## tetragonal In2AlBN4 (I-4, No. 82), +1% uniaxial strain along [110]
r2SCAN results
c-axis lattice parameter: 8.463 Å
mass per unit volume: 5.987 g/cc
⟨d_NN⟩: 1.791 Å
shortest In–neighbor distance in the first coordination shell: 2.152 Å
largest In–ligand distance in the first coordination shell: 2.208 Å
average strain perpendicular to the loading direction: -0.308 %

## tetragonal MgPb2S2Se (I4/mmm, No. 139)
r2SCAN results
photon energy at which the absorption coefficient reaches 10 μm⁻¹: 2.374 eV
reflectivity at 589 nm: 34.93 %
refractive index at a wavelength of 589 nm: 3.871
refractive index at a wavelength of 193 nm: 1.417
extinction coefficient k at 193 nm: 1.926

## Ba2Bi2O2Te2S (C2/m)
MS0 results
remark: doubtful: it includes the strain energy of another functional's geometry
energy relative to the composition-weighted average of Ba2Bi2O2S3 and Ba2Bi2O2Te3 in their C2/m forms: -9.239 meV atom⁻¹

## tetragonal Pb2Fe2OS2F2 (I4/mmm, No. 139), -1% biaxial strain in the (001) plane
PBEsol results
mean atomic volume: 15.6 Å³ per atom

## orthorhombic Y2Rh2Sb (Immm, No. 71)
PBEsol results
longitudinal wave velocity of the polycrystalline aggregate: 4.582 km s⁻¹
S-wave velocity of the polycrystalline material: 2.138 km s⁻¹
Debye temperature (elastic): 261.5 K

## rhombohedral KGeP (R3m, No. 160)
SG4 results
remark: without LO-TO splitting
highest optical phonon frequency at Γ: 356 cm^-1

## FeAlGa (Fdd2)
r2SCAN results
E_form: -0.07 eV/atom

## tetragonal Ti2NbSi2 (P4/mbm, No. 127)
PET-OMat-S (machine-learned potential) results
lowest optical-branch frequency at the BZ center (negative for an imaginary mode): 130.1 cm^-1